Calculated properties

Task: estimate the r²SCAN+rVV10 result for originally adsorbate-free β-Si3N4(10-10) following uptake of 6.0 Cl atoms nm⁻² (A = 1.32 nm² per surface cell) (remark: a rebuilt layer, which a real surface needn't reach).
Answer: mean Bader charge before the modification (surface Si bonded to 1 Cl of the added atoms) 3.12 e, mean Bader charge after the modification (surface Si bonded to 1 Cl of the added atoms) 3.17 e, mean length of the intact back bonds to N before the modification (surface Si bonded to 1 Cl of the added atoms) 1.666 Å and mean length of the intact back bonds to N after the modification (surface Si bonded to 1 Cl of the added atoms) 1.734 Å

Task: estimate the r²SCAN+rVV10 result for AlN(10-10) from a bare start, with 3.2 N per nm² substituted, each by 3 Br (A = 0.93 nm² per surface cell) (remark: a rebuilt layer, which a real surface needn't reach).
Answer: mean Bader charge before the modification (lifted surface Al bonded to 3 Br of the added atoms) 2.50 e and mean Bader charge after the modification (lifted surface Al bonded to 3 Br of the added atoms) 2.40 e

Q: What does r²SCAN+rVV10 give for Si(110), with one H on each top Si atom, after replacing 9.6 H per nm² by Cl (1.25 nm² cell)?
A: The mean Bader charge before the modification (surface Si bonded to 1 Cl of the added atoms) is 0.67 e, the mean Bader charge after the modification (surface Si bonded to 1 Cl of the added atoms) is 0.74 e, the mean length of the intact back bonds to Si before the modification (surface Si bonded to 1 Cl of the added atoms) is 2.346 Å and the mean length of the intact back bonds to Si after the modification (surface Si bonded to 1 Cl of the added atoms) is 2.322 Å.

Task: estimate the r²SCAN+rVV10 result for initially bare amorphous InGaZnO4, after adsorbing 6.0 HCl per nm² (1.16 nm² cell) (remark: a rebuilt layer, which a real surface needn't reach; one patch of a glass that a learned potential made).
Answer: mean Bader charge before the modification (surface In bonded to 1 Cl of the added atoms) 1.84 e, mean Bader charge after the modification (surface In bonded to 1 Cl of the added atoms) 1.93 e, mean length of the intact back bonds to O before the modification (surface In bonded to 1 Cl of the added atoms) 2.086 Å and mean length of the intact back bonds to O after the modification (surface In bonded to 1 Cl of the added atoms) 2.131 Å

Q: What does r²SCAN+rVV10 give for Ru(0001) slab, initially bare, with N surface coverage of 15.9 atoms per square nanometre (A = 0.76 nm² per surface cell) (remark: a rebuilt layer, which a real surface needn't reach)?
A: The mean Bader charge before the modification (surface Ru bonded to 1 N of the added atoms) is 0.01 e, the mean Bader charge after the modification (surface Ru bonded to 1 N of the added atoms) is 0.27 e, the mean length of the intact back bonds to Ru before the modification (surface Ru bonded to 1 N of the added atoms) is 2.660 Å and the mean length of the intact back bonds to Ru after the modification (surface Ru bonded to 1 N of the added atoms) is 2.695 Å.

Task: estimate the r²SCAN+rVV10 result for initially bare Ge(100), with buckled dimers (p(2×2)), after adsorbing 6.3 O per nm² (1.28 nm² cell) (remark: a rebuilt layer, which a real surface needn't reach).
Answer: mean Bader charge before the modification (lifted surface Ge bonded to 2 O of the added atoms) 0.07 e and mean Bader charge after the modification (lifted surface Ge bonded to 2 O of the added atoms) 1.32 e

Q: What does r²SCAN+rVV10 give for initially pristine wurtzite-phase ZnO (10-10) after 1 O → 2 Cl exchange at 0.7 O per nm² (A = 1.34 nm² per surface cell)?
A: The mean Bader charge before the modification (surface Zn bonded to 1 Cl of the added atoms) is 1.27 e, the mean Bader charge after the modification (surface Zn bonded to 1 Cl of the added atoms) is 1.27 e, the mean length of the intact back bonds to O before the modification (surface Zn bonded to 1 Cl of the added atoms) is 1.946 Å and the mean length of the intact back bonds to O after the modification (surface Zn bonded to 1 Cl of the added atoms) is 1.939 Å.

Task: estimate the r²SCAN+rVV10 result for a slab of GaN(0001) passivated with OH on ¾ of its uppermost Ga atoms and H2O on the remaining ¼, at an added HCl coverage of 3.8 per nm² (A = 1.05 nm² per surface cell) (remark: a rebuilt layer, which a real surface needn't reach; the polar slab has an unscreened field; the starting surface has a lower form).
Answer: mean Bader charge before the modification (lifted surface Ga bonded to 2 Cl of the added atoms) 1.74 e and mean Bader charge after the modification (lifted surface Ga bonded to 2 Cl of the added atoms) 1.83 e

Q: What does r²SCAN+rVV10 give for initially unpassivated RuAl(110) with oxygen adsorbed to an areal density of 16.0 atoms/nm² (A = 1.00 nm² per surface cell) (remark: a rebuilt layer, which a real surface needn't reach; r2SCAN+rVV10's magnetism here may be an artefact)?
A: The mean Bader charge before the modification (surface Al bonded to 3 O of the added atoms) is 1.72 e, the mean Bader charge after the modification (surface Al bonded to 3 O of the added atoms) is 2.35 e, the mean length of the intact back bonds to Ru before the modification (surface Al bonded to 3 O of the added atoms) is 2.571 Å and the mean length of the intact back bonds to Ru after the modification (surface Al bonded to 3 O of the added atoms) is 2.815 Å.

Task: estimate the r²SCAN+rVV10 result for aminated monoclinic HfO2(001), with 3.8 bridging NH2 and 3.8 bridging OH per nm², after replacing 2.8 NH2 per nm² by F (A = 1.05 nm² per surface cell) (remark: the starting surface has a lower form).
Answer: mean Bader charge before the modification (surface Hf bonded to 1 F of the added atoms) 2.68 e, mean Bader charge after the modification (surface Hf bonded to 1 F of the added atoms) 2.72 e, mean length of the intact back bonds to O before the modification (surface Hf bonded to 1 F of the added atoms) 2.124 Å and mean length of the intact back bonds to O after the modification (surface Hf bonded to 1 F of the added atoms) 2.118 Å

Task: estimate the r²SCAN+rVV10 result for Cu(110) slab, initially bare, with O surface coverage of 5.6 atoms per square nanometre (A = 0.72 nm² per surface cell) (remark: a rebuilt layer, which a real surface needn't reach).
Answer: mean Bader charge before the modification (surface Cu bonded to 1 O of the added atoms) -0.01 e, mean Bader charge after the modification (surface Cu bonded to 1 O of the added atoms) 0.21 e, mean length of the intact back bonds to Cu before the modification (surface Cu bonded to 1 O of the added atoms) 2.498 Å and mean length of the intact back bonds to Cu after the modification (surface Cu bonded to 1 O of the added atoms) 2.530 Å

Task: estimate the r²SCAN+rVV10 result for hydroxylated bixbyite In2O3(111), with 3.4 bridging OH per nm², after replacing 2.3 OH per nm² by Br (A = 1.78 nm² per surface cell).
Answer: mean Bader charge before the modification (surface In bonded to 1 Br of the added atoms) 1.96 e, mean Bader charge after the modification (surface In bonded to 1 Br of the added atoms) 1.91 e, mean length of the intact back bonds to O before the modification (surface In bonded to 1 Br of the added atoms) 2.200 Å and mean length of the intact back bonds to O after the modification (surface In bonded to 1 Br of the added atoms) 2.183 Å

Task: estimate the r²SCAN+rVV10 result for initially bare Pt(111), after adsorbing 11.2 I per nm² (0.80 nm² cell) (remark: a rebuilt layer, which a real surface needn't reach; r2SCAN+rVV10's magnetism here may be an artefact).
Answer: mean Bader charge before the modification (surface Pt bonded to 1 I of the added atoms) -0.05 e, mean Bader charge after the modification (surface Pt bonded to 1 I of the added atoms) -0.03 e, mean length of the intact back bonds to Pt before the modification (surface Pt bonded to 1 I of the added atoms) 2.783 Å and mean length of the intact back bonds to Pt after the modification (surface Pt bonded to 1 I of the added atoms) 2.786 Å

Q: What does r²SCAN+rVV10 give for Mo(110) slab, initially bare, with F surface coverage of 4.8 atoms per square nanometre (A = 0.84 nm² per surface cell)?
A: The mean Bader charge before the modification (surface Mo bonded to 1 F of the added atoms) is -0.07 e, the mean Bader charge after the modification (surface Mo bonded to 1 F of the added atoms) is 0.17 e, the mean length of the intact back bonds to Mo before the modification (surface Mo bonded to 1 F of the added atoms) is 2.695 Å and the mean length of the intact back bonds to Mo after the modification (surface Mo bonded to 1 F of the added atoms) is 2.705 Å.

Task: estimate the r²SCAN+rVV10 result for initially bare Al(110), after adsorbing 8.9 O per nm² (0.90 nm² cell) (remark: a rebuilt layer, which a real surface needn't reach).
Answer: mean Bader charge before the modification (surface Al bonded to 1 O of the added atoms) -0.03 e, mean Bader charge after the modification (surface Al bonded to 1 O of the added atoms) 0.66 e, mean length of the intact back bonds to Al before the modification (surface Al bonded to 1 O of the added atoms) 2.802 Å and mean length of the intact back bonds to Al after the modification (surface Al bonded to 1 O of the added atoms) 2.854 Å

Task: estimate the r²SCAN+rVV10 result for initially clean amorphous Al2O3 after adsorption of 9.9 HF/nm² (A = 1.11 nm² per surface cell) (remark: a rebuilt layer, which a real surface needn't reach; one patch of a glass that a learned potential made; the slab may be too thin).
Answer: mean Bader charge before the modification (surface Al bonded to 1 F of the added atoms) 2.58 e, mean Bader charge after the modification (surface Al bonded to 1 F of the added atoms) 2.60 e, mean length of the intact back bonds to O before the modification (surface Al bonded to 1 F of the added atoms) 1.810 Å and mean length of the intact back bonds to O after the modification (surface Al bonded to 1 F of the added atoms) 1.852 Å